Simulation summary

| Formula | Space group | System | Theory | Remark | γ_surf [J m-2] |
|---|---|---|---|---|---|
| Ba₄Pt₁₁In | R3m, rhombohedral | (0001) face | r2SCAN meta-GGA | - | 0.95 |
| Tl₂Sn₂S₅ | C2/c, monoclinic | (110) face | r²SCAN+rVV10 | - | 0.34 |
| NiPtPb2 | P-3m1 | (20-21) surface, no spin | r2SCAN meta-GGA | - | 0.92 |
| Ca₃Ag₄I₁₀ | P1̄, triclinic | (001) face | r2SCAN meta-GGA | - | 0.03 |
| Cs4PrDy2BiS8 | C2/m | (100) surface | r2SCAN meta-GGA | - | 0.33 |
| Li₂Ti₃Pd₂CuIn₃ | I4̄m2, tetragonal | (114) face | r2SCAN meta-GGA | - | 1.55 |
| LiSc₂Zn₄Al | P4/mmm, tetragonal | (100) face | GGA-PBEsol | - | 1.31 |
| Mg₂Ti₃AlB₁₂ | P6/mmm, hexagonal | (0001) face | r2SCAN meta-GGA | - | 1.84 |
| ZnInGaGeAs4 | I-4 | (102) surface | r2SCAN meta-GGA | - | 0.68 |
| TaAlSi | Cmcm, orthorhombic | (101) face | r2SCAN meta-GGA | - | 1.79 |
| CaLaCo₂H₆ | Fm3̄m, cubic | (211) face | r2SCAN meta-GGA | - | 0.78 |
| GeTe | Pnma | (301) surface | r²SCAN+rVV10 | - | 0.31 |
| MgCd₂As₂ | P3̄m1, trigonal | (101̄1) face | r²SCAN+rVV10 | - | 0.59 |
| stannite Cu2ZnSiS4 | I-42m | (105) surface | r2SCAN meta-GGA | - | 0.60 |
| HgAl₂SiP₄ | I4̄2m, tetragonal | (103) face | r2SCAN meta-GGA | - | 0.96 |
| SrTiPd₂Bi₂ | I4̄2d, tetragonal | (101) face | r2SCAN meta-GGA | - | 0.78 |
| Cu₂HgSiSe₄ | I4̄2m, tetragonal | (001) face | r2SCAN meta-GGA | may be polar | 1.00 |
| LaPd₄Au | F4̄3m, cubic | (110) face | r2SCAN meta-GGA | - | 1.31 |
| CuAlTe₂ | P4̄m2, tetragonal | (001) face | r2SCAN meta-GGA | may be polar | 1.01 |
| ZnMoN2 | P63mc | (10-15) surface | r2SCAN meta-GGA | may be polar | 2.28 |
| MgB12C2 | Imma | (010) surface | r2SCAN meta-GGA | may be polar | 2.69 |
| Ga₂SiS | I4̄2d, tetragonal | (110) face | r2SCAN meta-GGA | - | 0.76 |
| SrLaRu₂O₆ | Pmn2₁, orthorhombic | (100) face | r2SCAN meta-GGA | - | 1.39 |
| MgGe4Te5 | R-3m | (10-14) surface | r²SCAN+rVV10 | - | 0.42 |